Computed values

CuNiGaF₆ (copper nickel gallium fluoride) [P321]
functional: r2SCAN
magnetization M: 0.22 μB/atom

Au2FeVF7 [Imma]
functional: PBE+U
magnetization M: 0.55 μB/atom